Computed values

Crystal	System	Method	Remark	Result
reaction CoCl2* + Si* → CoCl* + SiCl* on Co/Si-terminated CoSi2(110)	-	RPBE//rev-vdW-DF2	this method puts whole depositions too far uphill	energy change of the surface reaction, each species adsorbed on its own -1.36 eV
the reaction HI* + F* → HF* + I* on Ru(0001) precovered with 11.8 F per nm²	1.02 nm² cell	optB88-vdW//rev-vdW-DF2	not checked against measurements; an adsorbed state may be short-lived	energy change of the surface reaction, each species adsorbed on its own -1.91 eV
surface reaction HCOOH(ads) → COOH(ads) + H(ads) on Rh(111) precovered with 1.9 ethylcyclopentadienyl groups per nm²	1.57 nm² of surface per periodic cell	r²SCAN+rVV10//rev-vdW-DF2	not checked against measurements; the slab's lower magnetic state isn't used	energy change of the surface reaction, each species adsorbed on its own -0.85 eV
the reaction CH3N(CH3)CHC(CH3)O* → N(CH3)2* + CH3C(CH)O* on Al/Cu-terminated η2-CuAl(001) (axes b < c < a)	-	rev-vdW-DF2	not checked against measurements	energy change of the surface reaction, each species adsorbed on its own -0.69 eV
surface reaction C$_2$H$_4$* + O* ⟶ CH$_2$CH* + OH* on the Ir(100) slab	-	RPBE//rev-vdW-DF2	not checked against measurements	energy change of the surface reaction, each species adsorbed on its own -0.28 eV
fragmentation of adsorbed SiH$_2$I$_2$ into adsorbed SiHI$_2$ and one hydrogen adatom on the Si-terminated (112) face of tetragonal WSi$_2$ with silicon predeposited at an areal density of 14.5 atoms/nm²	1.24 nm² of surface per periodic cell	r²SCAN+rVV10//rev-vdW-DF2	not checked against measurements; the surface itself rearranges; the layer rearranges into a lower form than its reference; an adsorbed state may be short-lived; the search may have missed a lower arrangement of the layer	energy change of the surface reaction, each species adsorbed on its own -1.39 eV
reaction Ni(CH3CH(CH3)NC(CH3)NC(CH3)CH3)(iPr-amd)* → Ni(iPr-amd)* + CH3CH(CH3)NC(CH3)NC(CH3)CH3* on Al-terminated Ni2Al3(10-11)	iPr-amd: N,N'-diisopropylacetamidinate	r²SCAN+rVV10//rev-vdW-DF2	this method puts whole depositions too far uphill	energy change of the surface reaction, each species adsorbed on its own -1.32 eV
densified form of amorphous SiO$_2$	reaction Si-O + H2 → Si-H + H-O of one molecule with one Si-O bond, mean of representative bonds, n = 3	PBE0-D3(BJ) on r²SCAN+rVV10 geometries	the same calculation in r2SCAN+rVV10 missed its lab check on reaction energies; the glass is a bond-switching model	reaction energy relative to the gas-phase molecule and the pristine glass (negative = exothermic) 1.78 eV
β-Si$_3$N$_4$(0001) with NH$_2$ at 6.0 × 10¹⁴ cm⁻² and NH at 6.0 × 10¹⁴ cm⁻²	reaction N-H* + N-Ti(NMe2)3* → (N)2Ti(NMe2)2* + HNMe2 (later ligand exchange; following N-H* + Ti(NMe2)4 → N-Ti(NMe2)3* + HNMe2; the grafted Ti is bonded to one NH of the surface), calculated in a cell of 1.50 square nanometers	r²SCAN+rVV10	not checked against measurements	reaction energy, separated-product limit, at the best site found 0.55 eV
otherwise clean GaSb(110) surface	reaction AsH2* → AsH* + H* (decomposition of an adsorbed fragment; the group's H moves to a surface Sb atom that is three or more bonds from its site, and its As atom bonds to a surface Ga atom that is two bonds from its site) at two bonded surface atoms (Ga-AsH2 and Sb-H), cell cross-section 1.58 nm² parallel to the surface	r²SCAN+rVV10	not checked against measurements; the surface rearranged as it relaxed	reaction energy, E(products) − E(reactants) 1.38 eV; reaction energy into the product at the optimal site identified 0.35 eV
breakdown of Al(CH$_3$)$_3$F already adsorbed on platinum (111) into Al(CH$_3$)$_2$F* and CH$_3$*	-	r²SCAN+rVV10//rev-vdW-DF2	this method puts whole depositions too far uphill; a bond is so stretched that an adsorbate may be little more than its pieces	energy change of the surface reaction, each species adsorbed on its own -0.60 eV
InP(110) clean surface	reaction Bi (adatom) + P (top layer) → Bi (top layer) + P (adatom) (an adatom's exchange into the top layer), cell cross-section 1.47 nm² parallel to the surface	rev-vdW-DF2//r²SCAN+rVV10	not checked against measurements	reaction energy, E(products) − E(reactants) 0.69 eV; reaction energy into the product at the optimal site identified 0.58 eV
*CHCOH → *CCOH + *H on the Al/Ru-terminated RuAl(110) facet	-	RPBE//rev-vdW-DF2	not checked against measurements	energy change of the surface reaction, each species adsorbed on its own 0.14 eV
a-As$_2$Se$_3$	reaction Se-Se + HF → Se-F + H-Se of one molecule with one Se-Se bond, min. found across such bonds	rev-vdW-DF2 on r²SCAN+rVV10 geometries	the same calculation in r2SCAN+rVV10 missed its lab check on reaction energies; a learned potential made the glass; the attacked bond doesn't fully break	reaction energy relative to the gas-phase molecule and the pristine glass (negative = exothermic) 0.86 eV
a-TeO$_2$	reaction Te-O + H2O → Te-OH + H-O of one molecule with one Te-O bond, for one 1.88 Å Te–O bond selected for low product energy, attacked Te coordinated by 3 O, leaving O by 2 Te, Te–O–Te angle 129°	rev-vdW-DF2 on r²SCAN+rVV10 geometries	the same calculation in r2SCAN+rVV10 missed its lab check on reaction energies; a learned potential made the glass; the molecule splits at another bond first; the attacked bond doesn't fully break	reaction energy relative to the gas-phase molecule and the pristine glass (negative = exothermic) -0.47 eV
the reaction SiI2N(CH3)2* → SiIN(CH3)2* + I* on Si/Ti-terminated Ti5Si3(0001)	-	RPBE//rev-vdW-DF2	not checked against measurements; the program warned about an electronic state	energy change of the surface reaction, each species adsorbed on its own -1.23 eV
the reaction SiH4* → SiH3* + H* on Si/Ti-terminated C54-TiSi2(131) (axes a < b < c)	-	r²SCAN+rVV10//rev-vdW-DF2	not checked against measurements	energy change of the surface reaction, each species adsorbed on its own -0.65 eV
reaction TaCp(CO)4* + H* → Ta(CO)4* + CpH* on N-terminated ε-TaN(10-11)	-	rev-vdW-DF2	this method puts whole depositions too far uphill	energy change of the surface reaction, each species adsorbed on its own -1.39 eV